DFT results

Compound, System, Theory, Remark, Result
low-density amorphous InGaZnO4 (5.53 g/cm³) with one O atom replaced by N, "at an O site originally bonded to Ga at 1.81 Å, Ga at 1.90 Å, In at 2.14 Å, Fermi level at the conduction band minimum, against ½N2 and ½O2", r2SCAN meta-GGA, "a learned potential made the glass; not checked against measurements, and a related check on crystals missed; one site in one model", formation energy (charge +1) 5.86 eV; formation energy (charge -1) 4.25 eV
SiHF adsorbed on Mo(110), -, rev-vdW-DF2, this method missed its lab check, "formation energy (against HF(g), SiH4(g) and H2(g)) -2.92 eV"
amorphous indium gallium zinc oxide with an atomic ratio of In:Ga:Zn = 1:3:2, "Ga atom (neighbours O at 1.85, 1.88, 1.89, 2.07 and 2.10 Å; nearest metal Ga at 3.08 Å; 4.73 Å from the defect) at an O vacancy (charge +1; the missing O was bonded to 1 In and 2 Ga; nearest metals Ga at 1.8 Å, Ga at 1.9 Å, In at 2.7 Å, Zn at 3.4 Å and In at 3.5 Å)", LAK on r2SCAN geometries, a learned potential made the glass; this form is never the stable one in HSE06, net s spin on the atom (in its PAW sphere) 0.003 electrons; net p spin on the atom (in its PAW sphere) 0.005 electrons; net d spin on the atom (in its PAW sphere) 0.002 electrons
Rh(111) with an adatom, 1.55 nm² cell, r2SCAN+rVV10, r2SCAN+rVV10's magnetism here may be an artefact, work function 4.85 eV